DFT results

Li₂RuSb₂(010) slab (#63), d_slab = 7.0 Å by GGA-PBEsol → electronic density of states near the Fermi level (within about 0.2 eV) 0.409 states/eV per atom
niobium nitride, thin film exposing the (101̄0) face, ca. 8 Å thick by DFT-LDA → electronic density of states near the Fermi level (within about 0.2 eV) 0.484 states/eV per atom
iron selenide (#129) by revPBE (remark: doubtful) → electronic density of states near the Fermi level (within about 0.2 eV) 0.744 states/eV per atom, average electron speed at the Fermi level 2.440 10⁵ m/s
TiAl (P4/nmm) by DFT-LDA → electronic density of states near the Fermi level (within about 0.2 eV) 0.968 states/eV per atom, average electron speed at the Fermi level 2.477 10⁵ m/s
niobium diselenide (#194), 2D sheet, 1 monolayer by rev-vdW-DF2 → electronic density of states near the Fermi level (within about 0.2 eV) 0.893 states/eV per atom
PbTl2GeTe2 (R3m) by PBE+D3(BJ) → electronic density of states near the Fermi level (within about 0.2 eV) 0.161 states/eV per atom
molybdenum monoarsenide(110) slab (#109), d_slab = 5.9 Å by GGA-PBE → electronic density of states near the Fermi level (within about 0.2 eV) 0.730 states/eV per atom
L12 Pt₃Zn(111) slab, d_slab = 8.9 Å by GGA-PBEsol → electronic density of states near the Fermi level (within about 0.2 eV) 0.958 states/eV per atom
CaF2-type nickel disilicide(111) slab, d_slab = 15.6 Å by GGA-PBE → electronic density of states near the Fermi level (within about 0.2 eV) 0.323 states/eV per atom
CoSBr (#59) by WC+SOC → electronic density of states near the Fermi level (within about 0.2 eV) 0.282 states/eV per atom
CdAl (#166) by GGA-PBE → electronic density of states near the Fermi level (within about 0.2 eV) 0.353 states/eV per atom
TiGaSb (Fdd2), (100) surface, 7.9 Å film by rev-vdW-DF2 → electronic density of states near the Fermi level (within about 0.2 eV) 0.847 states/eV per atom
TiMo (Cmmm), (010) surface, 9.3 Å film by GGA-PBE → electronic density of states near the Fermi level (within about 0.2 eV) 1.204 states/eV per atom
gold(001) slab (#139), d_slab = 5.7 Å by DFT-LDA (remark: doubtful) → electronic density of states near the Fermi level (within about 0.2 eV) 0.317 states/eV per atom
nickel germanide, thin film exposing the (001) face, ca. 9 Å thick by GGA-PBE (remark: doubtful) → electronic density of states near the Fermi level (within about 0.2 eV) 0.480 states/eV per atom
Ta₂MoCN₂(010) slab (#38), d_slab = 13.6 Å by GGA-PBEsol → electronic density of states near the Fermi level (within about 0.2 eV) 0.492 states/eV per atom